Simulation summary

With rev-vdW-DF2, we obtain for the band of the O-H stretch of hydrogen-bonded OH bonded to two Al (one mode per cell) at the reacting site after the step O-H* + SiMe2(NMe2)2 → O-SiMe2(NMe2)* + HNMe2 on hydroxylated α-Al2O3(0001) surface with 15.3 bridging OH groups per nm² (computational cell 1.4 nm² in area) (remark: the product may have lower forms) a mean length of the stretching bonds of 1.003 Å.

Calculations on Be-doped wurtzite ZnO with Be on 25% of cation sites ((0001)-oriented film at +1% biaxial strain, single Zn36Be12O48 special quasirandom structure) with r²SCAN+rVV10 yield a density of 5.379 g/cm³, an effective polar phonon frequency (perpendicular to c) of 444 cm-1 and an effective polar phonon frequency (along c) of 413 cm-1.